Calculated properties

A Zr atom (bonded to 6 O at 1.95 to 2.46 Å and 1 H at 1.98 Å; bonded to the added H; 1.4 Å into the amorphous ZrO2 from the interface) at interstitial H (charge -1; 3.1 Å into the amorphous ZrO2 from the interface) in a stack of amorphous ZrO2 on amorphous SiO2 was studied in PBEsol ΔSCF on HSE06 geometries (remark: atoms' shifts narrowly missed their lab check; one small model of the interface), where its Zr 3d chemical shift relative to the same atom in the absence of the defect equals -0.54 eV, its initial-state contribution to the Zr 3d core-level shift relative to the same atom without the defect equals -0.40 eV and its final-state contribution to the Zr 3d core-level shift relative to the same atom without the defect equals -0.14 eV.

Within HSE06 ΔSCF on r2SCAN geometries, an interstitial H atom complexed with Ta replacing Zr in monoclinic ZrO2 (charge 0, atom: Zr with 7 O at 2.05 to 2.31 Å and 1 H at 2.34 Å, 2.3 Å from the defect) (remark: such values missed their lab check, which had only other elements) is found to have a Zr 3d core-level shift relative to the perfect crystal of 0.04 eV.